CdHgSTe (R3m) was studied in PET-MAD-S 1.6 (machine-learned potential), where its G<sub>H</sub> equals 14.84 GPa, its Hill-averaged Young's modulus equals 40.22 GPa, its elastic modulus C<sub>11</sub> equals 68.88 GPa, its elastic modulus C<sub>12</sub> equals 35.49 GPa, its elastic modulus C<sub>13</sub> equals 32.22 GPa and its elastic modulus C<sub>33</sub> equals 77.77 GPa.
ordered Ta<sub>0.5</sub>Nb<sub>0.5</sub>As<sub>0.25</sub>P<sub>0.75</sub> (Cm) (1 + 1 superlattice) was studied in MACE-MPA-0 (machine-learned potential), where its G<sub>H</sub> equals 117.8 GPa, its Hill-averaged Young's modulus equals 297.2 GPa, its highest zone-center phonon frequency of the computed cell equals 325.5 cm^-1, its ν (Hill average) equals 0.262, its polycrystalline longitudinal elastic wave velocity v<sub>l</sub> equals 6.262 km/s and its transverse wave speed c<sub>T</sub> in a polycrystalline solid equals 3.559 km/s.
Within PET-OMat-S (machine-learned potential), MgVAsP (P-3m1) (4 + 4 superlattice) is found to have a G<sub>H</sub> of 38.23 GPa, a Hill-averaged Young's modulus of 100.2 GPa, a ν (Hill average) of 0.311, a polycrystalline longitudinal elastic wave velocity v<sub>l</sub> of 5.612 km/s, a transverse wave speed c<sub>T</sub> in a polycrystalline solid of 2.940 km/s and a Debye temperature Θ<sub>D</sub> from the average sound velocity of 380.8 K.
Within SevenNet-l3i5 (machine-learned potential), ordered Hf<sub>0.5</sub>Ti<sub>0.5</sub>VSi<sub>4</sub> (Amm2) is found to have a G<sub>H</sub> of 59.53 GPa, a Hill-averaged Young's modulus of 158.8 GPa and a highest zone-center phonon frequency of the computed cell of 462.1 cm^-1.
ordered Sr<sub>0.5</sub>Ca<sub>0.5</sub>CoO<sub>2</sub> (P4/mmm) (1 + 1 superlattice) was studied in PET-OMat-S (machine-learned potential), where its G<sub>H</sub> equals 53.92 GPa, its Hill-averaged Young's modulus equals 137.1 GPa, its elastic modulus C<sub>11</sub> equals 194.2 GPa, its elastic modulus C<sub>12</sub> equals 133.5 GPa, its elastic modulus C<sub>13</sub> equals 25.80 GPa and its elastic modulus C<sub>33</sub> equals 169.6 GPa.
Within PET-MAD-S 1.6 (machine-learned potential), ordered PbSnSe<sub>0.5</sub>S<sub>0.5</sub>Te (P4/mmm) (1 + 1 superlattice) is found to have a G<sub>H</sub> of 21.88 GPa, a Hill-averaged Young's modulus of 56.43 GPa, an elastic modulus C<sub>11</sub> of 72.27 GPa, an elastic modulus C<sub>12</sub> of 48.93 GPa, an elastic modulus C<sub>13</sub> of 11.30 GPa and an elastic modulus C<sub>33</sub> of 114.3 GPa.
Within PET-OMat-S (machine-learned potential), ordered Hf<sub>1.5</sub>Zr<sub>1.5</sub>CN (R3) (1 + 1 superlattice) is found to have a G<sub>H</sub> of 102.6 GPa, a Hill-averaged Young's modulus of 259.4 GPa and a highest zone-center phonon frequency of the computed cell of 577.5 cm^-1.
Within MACE-MPA-0 (machine-learned potential), ordered Al<sub>0.5</sub>In<sub>0.5</sub>BN<sub>2</sub> (P3m1) (1 + 1 superlattice) is found to have a G<sub>H</sub> of 67.36 GPa, a Hill-averaged Young's modulus of 181.3 GPa, an elastic modulus C<sub>11</sub> of 273.1 GPa, an elastic modulus C<sub>12</sub> of 191.2 GPa, an elastic modulus C<sub>13</sub> of 100.6 GPa and an elastic modulus C<sub>33</sub> of 445.0 GPa.
Within PET-OMat-S (machine-learned potential), CoPdPtNi2 (Pc) (2 + 2 superlattice) is found to have a G<sub>H</sub> of 85.60 GPa, a Hill-averaged Young's modulus of 224.1 GPa, a ν (Hill average) of 0.309, a polycrystalline longitudinal elastic wave velocity v<sub>l</sub> of 5.024 km/s, a transverse wave speed c<sub>T</sub> in a polycrystalline solid of 2.641 km/s and a Debye temperature Θ<sub>D</sub> from the average sound velocity of 374.6 K.
Within SevenNet-0 (machine-learned potential), TaNbAsP (Cm) (1 + 1 superlattice) is found to have a G<sub>H</sub> of 62.83 GPa, a Hill-averaged Young's modulus of 168.2 GPa, a highest zone-center phonon frequency of the computed cell of 333.2 cm^-1, a ν (Hill average) of 0.339, a polycrystalline longitudinal elastic wave velocity v<sub>l</sub> of 5.271 km/s and a transverse wave speed c<sub>T</sub> in a polycrystalline solid of 2.604 km/s.
Within PET-OMat-S (machine-learned potential), AuCo<sub>2</sub>Zn (C2/m) is found to have a G<sub>H</sub> of 43.47 GPa and a Hill-averaged Young's modulus of 118.5 GPa.
Fe<sub>6</sub>NiPt (P4/mmm) (1 + 1 superlattice) was studied in PET-OMat-S (machine-learned potential) (remark: doubtful: it relaxed to a cell whose proportions differ from the given one's by over 8%), where its G<sub>H</sub> equals 49.09 GPa, its Hill-averaged Young's modulus equals 131.4 GPa, its elastic modulus C<sub>11</sub> equals 187.9 GPa, its elastic modulus C<sub>12</sub> equals 84.92 GPa, its elastic modulus C<sub>13</sub> equals 129.1 GPa and its elastic modulus C<sub>33</sub> equals 159.5 GPa.
Within PET-MAD-S 1.6 (machine-learned potential), PdPtSi<sub>2</sub> (Pmn2<sub>1</sub>) (2 + 2 superlattice) is found to have a G<sub>H</sub> of 67.61 GPa, a Hill-averaged Young's modulus of 177.2 GPa, a ν (Hill average) of 0.310, a polycrystalline longitudinal elastic wave velocity v<sub>l</sub> of 4.978 km/s, a transverse wave speed c<sub>T</sub> in a polycrystalline solid of 2.610 km/s and a Debye temperature Θ<sub>D</sub> from the average sound velocity of 352.7 K.
AlCu<sub>2</sub>O<sub>4</sub>Sc (P-3m1) (1 + 1 superlattice) was studied in MACE-MPA-0 (machine-learned potential), where its G<sub>H</sub> equals 49.47 GPa, its Hill-averaged Young's modulus equals 132.3 GPa, its highest zone-center phonon frequency of the computed cell equals 727.3 cm^-1, its ν (Hill average) equals 0.337, its polycrystalline longitudinal elastic wave velocity v<sub>l</sub> equals 6.587 km/s and its transverse wave speed c<sub>T</sub> in a polycrystalline solid equals 3.263 km/s.
Within SevenNet-l3i5 (machine-learned potential), Bi<sub>2</sub>FeO<sub>6</sub>Sc (R3) (1 + 1 superlattice) is found to have a G<sub>H</sub> of 45.60 GPa, a Hill-averaged Young's modulus of 119.2 GPa, a highest zone-center phonon frequency of the computed cell of 612.4 cm^-1, a ν (Hill average) of 0.307, a polycrystalline longitudinal elastic wave velocity v<sub>l</sub> of 4.644 km/s and a transverse wave speed c<sub>T</sub> in a polycrystalline solid of 2.451 km/s.
Cu<sub>6</sub>GaSn (P-3m1) (2 + 2 superlattice) was studied in SevenNet-0 (machine-learned potential), where its G<sub>H</sub> equals 23.54 GPa and its Hill-averaged Young's modulus equals 66.18 GPa.